## InGaSTe2 (Cc), -1.5% biaxial strain in the (001) plane, other dimensions held
GGA-PBEsol results
E(ε) − E(0): 2.779 meV atom⁻¹
direction-averaged in-plane stress σip (positive for tension): -1.043 GPa

## ordered In0.75Ga0.25Te0.5Se0.25S0.25 (Cm), +4.5% shear strain between [001] and [010]
r2SCAN+rVV10 results
E(ε) − E(0): 4.639 meV atom⁻¹
shearing stress (τ): 1.054 GPa